First-principles data

crystal, case, theory, remark, E(TS) w.r.t. isolated passivated site (q = 0) + gas-phase H2 [eV]
an N dangling bond (backed by two Si and one Ga) near the interface of Si3N4 on the polar faces of Al0.25Ga0.75N, "1.4 Å into the amorphous Si3N4 from interface 1, the metal face, (0001), of Al0.25Ga0.75N against Si3N4, total charge 0, reaction: N-H + H′2 → N-H′ + HH′", r2SCAN, "one path at one site in one model; more than one step, with one saddle converged; not checked against measurements", 2.11